Simulation summary

[PW6B95-D3(BJ)//ωB97X-D3(BJ)] pre-reaction complex of the gas-phase ligand exchange HfF₄ + AlH(CH₃)₂ → HfHF₃ + Al(CH₃)₂F, singlet (remark: not checked against measurements): enthalpy change from the free reactants at 298 K = -90.2 kJ/mol
[HSE06 (relaxed in HSE06)] F on O's site in amorphous In-Zn oxide (In:Zn = 1:2), at an O site originally bonded to Zn at 1.95 Å, Zn at 1.98 Å, In at 2.17 Å, In at 2.28 Å (remark: a learned potential made the glass; not checked against measurements; one site in one model): reaction energy Er for occupying the vacant O site from ½F₂ (charge state going from 0 to +1, electron chemical potential at the CBM, negative if downhill) = -4.78 eV, reaction energy Er for occupying the vacant O site from ½F₂ (charge state going from +2 to +1, electron chemical potential at the CBM, negative if downhill) = -2.88 eV
[DD-PBE0] an O vacancy in amorphous In-Ga-Zn oxide (In:Ga:Zn = 2:1:2), 161-atom sample no. 7, Fermi level at the conduction band minimum, against ½O2 (remark: a learned potential made the glass; not checked against measurements; corrected for the glass's own relaxation): formation energy E^f[X^q] of the lowest-energy site, q = +2 = 2.70 eV
[r2SCAN+rVV10] free-standing (001) slab of antipolar orthorhombic (Pbca) HfO₂ with 6 cation layers, indexed on a 10.0 × 5.2 × 5.0 Å cell, at +3% biaxial strain, bare (remark: not checked against measurements): mean bond length in cation plane 1 from each surface, averaged over both sides = 2.031 Å, mean bond length in cation plane 2 from each surface, averaged over both sides = 2.144 Å, mean bond length in cation plane 3 from each surface, averaged over both sides = 2.159 Å
[HSE06-D3(BJ)//r2SCAN+rVV10] amorphous Si₂N₂O (1.7 NH₂/nm², 3.4 OH/nm², 3.4 NH/nm²), reaction N-H* + GeCl4 → N-GeCl3* + HCl, 1.18 nm² cell (remark: r2SCAN+rVV10 missed its lab check on barriers; its edge-sharing tetrahedra may be unusually reactive; one patch of a glass that a learned potential made; the slab has a lower form): energy of the transition state with respect to the separated reactants = -0.12 eV
[PBEsol] zinc blende Al₀.₈₃Sc₀.₁₇N doped with 16.7% Y on the cation sites, stress-free, one quasi-random Al32Sc8Y8N48 cell (remark: not checked against measurements): relative energy with respect to the wurtzite phase = 102.1 meV per formula unit
[harmonic transition-state theory on r2SCAN+rVV10//rev-vdW-DF2] splitting of chemisorbed CH₃CHCH into adsorbed CH₃CCH and a hydrogen adatom on Si-terminated NbSi₂(101̄2) (remark: the same calculation in rev-vdW-DF2 missed its lab check on barriers): base-10 logarithm of the forward reaction rate constant in s⁻¹ at 200 °C = 6.5, base-10 logarithm of the forward reaction rate constant in s⁻¹ at 300 °C = 7.5, base-10 logarithm of the forward reaction rate constant in s⁻¹ at 400 °C = 8.2, log10 kb (s⁻¹ per site, unit coverages) at 300 °C = 4.8
[binary-encounter-Bethe (BEB) theory on Hartree-Fock orbitals with an ωB97M-V threshold] gaseous MoF(OH), name: fluoro(hydroxo)molybdenum (remark: not checked against measurements; Hartree-Fock's electronic state may differ from DFT's): electron-impact ionisation rate coefficient for Maxwellian electrons at kT = 2 eV = 2.5e-16 m³/s, electron-impact ionisation rate coefficient for Maxwellian electrons at kT = 3 eV = 1.7e-15 m³/s, electron-impact ionisation rate coefficient for Maxwellian electrons at kT = 5 eV = 9.7e-15 m³/s, electron-impact ionisation rate coefficient for Maxwellian electrons at kT = 10 eV = 4.8e-14 m³/s
[RPBE//rev-vdW-DF2] CHCHCHCH(CH)O* + O* → CHCHCHCH(C)O* + OH* on Mo(111): activation energy relative to the separately adsorbed reactants = 0.83 eV
[PBE0-D3(BJ)//ωB97X-D3(BJ)] the gas-phase dissociation HfCpH2 → HfH2 + Cp (remark: not checked against measurements): bond strength (BDE, 0 K) = 4.76 eV
[rev-vdW-DF2] CHNH surface species on NiSi(010) with Ni and Si in the outermost layer (axis lengths b < a < c): minimum adsorbate–surface C–Si distance = 1.87 Å, minimum adsorbate–surface C–Ni distance = 2.20 Å, minimum adsorbate–surface N–Si distance = 1.77 Å, C-H bond length of the adsorbed species = 1.10 Å, C-N bond length of the adsorbed species = 1.38 Å, N-H bond length of the adsorbed species = 1.02 Å
[r2SCAN on r2SCAN+rVV10 geometries] α-cristobalite SiO₂(101) slab with single (Q3) silanols at a coverage of 4.9 nm⁻², surface O atom (bonded to Si, and to Hf of the adsorbate; 0.2 Å below the adsorbate-free surface's top heavy atom) beside the adsorbed product of the step O-Hf(C5H5)(NMe2)2* + O3 → O-Hf(C5H5)(NMe2)(NMeCH2-OOOH)* (earlier: HfCp(NMe2)3 binds at O-H and loses NMe2 as HNMe2), coverage 0.61 per nm² (remark: the product may have lower forms): ground-state Bader charge of O = -1.47 e, atoms-in-molecules (AIM) charge on O with the core vacancy present and its charge counted = -0.84 e
[r2SCAN] Cl substituting for Co at the coincidence interface of Si-terminated CoSi2(111) with bcc Ta(110), substituting on the most open Co site, one solute atom per 1.22 nm², matched at 5:8 surface cells, rotated by 24.7°, Ta strained by 0.5% and -1.5% (remark: not checked against measurements; an idealized interface, with no sites tried inside the Ta; the solute relaxes over 1 Å off that site): segregation energy from substitutional solution in the CoSi₂ bulk (negative when the solute is bound) = -0.84 eV
[transition-state theory on ωB97M-V//r2SCAN+rVV10] native oxide of tungsten, modeled as amorphous WO₃ with 4.1 OH per nm², reaction MoOCl4 → MoOCl3* + Cl*, 1.46 nm² cell, gas at 10 Pa (remark: r2SCAN+rVV10 missed its lab check on sticking probabilities; one patch of a glass that a learned potential made; the product can fall back, so it assumes a further step that takes 1 s; with estimated vibrations): log10 of the net turnover frequency in s⁻¹ at 150 °C, neglecting competing reactions = -0.4, log10 of the net turnover frequency in s⁻¹ at 250 °C, neglecting competing reactions = -3.0, log10 of the net turnover frequency in s⁻¹ at 350 °C, neglecting competing reactions = -4.8, log10 of the net turnover frequency in s⁻¹ at 450 °C, neglecting competing reactions = -6.1
[PBEsol on HSE06 geometries] amorphous Al2O3 on amorphous InGa3Zn2O8, model's 2 O atoms bonded to two Al in the amorphous Al2O3 in a stack (remark: atoms' shifts narrowly missed their lab check; one small model of the interface; includes this model's interface dipole): average initial-state binding-energy shift ΔEB of the O 1s level from its mean in the interior of the amorphous InGa₃Zn₂O₈ = -1.96 eV, minimum O 1s binding energy shift without final-state screening, measured from the average line inside the amorphous InGa₃Zn₂O₈ = -2.00 eV, highest initial-state O 1s binding energy shift with respect to the average inside the a-InGa₃Zn₂O₈ = -1.92 eV
[RPBE on rescaled PBEsol geometries] NiSi₂, (553)-oriented surface, fluorite structure, unreconstructed, terrace ending in a whole Si-Ni-Si layer, vicinal to (111), third lowest-energy edge termination in PBEsol at midway chemical potentials, whose least coordinated atom is Si with 4 neighbours, with 1 more Si atom per period than the crystal and its terraces would have (remark: not checked against measurements): surface formation energy (chemical potentials midway between the pure elements' limits) = 1.11 J m⁻²